Calculated properties

| Formula | Space group | Functional | V 3d PDOS at EF (states/eV/V atom) | Co 3d PDOS at EF (states/eV/Co atom) | Sn 5s PDOS at EF (states/eV/Sn atom) | Sn 5p PDOS at EF (states/eV/Sn atom) |
|---|---|---|---|---|---|---|
| V12CoSn3 | Pmmm, orthorhombic | r²SCAN | 1.16 | 0.55 | 0.014 | 0.15 |